| compound | system | functional | remark | stable charge state at the VBM of amorphous InGaZn4O7 [e] | defect charge state with the Fermi level at the conduction band edge of amorphous InGaZn4O7 [e] |
|---|---|---|---|---|---|
| substitutional Hf on an Zn site with added H near the amorphous Al2O3/amorphous InGaZn4O7 interface | at a depth of 2.3 Å in amorphous InGaZn4O7 from interface 1 | TASK | one site in one model; shallow levels aren't counted | 3 | 1 |
| substitutional N on an O site with added H near the amorphous HfO2/amorphous InGaZn4O7 interface | at a depth of 6.7 Å in amorphous InGaZn4O7 from interface 1 | HISS | one site in one model; shallow levels aren't counted; the passivant doesn't stay bonded at the defect; includes a wider rearrangement of the stack; its depth differs with its charge | 4 | 0.00 |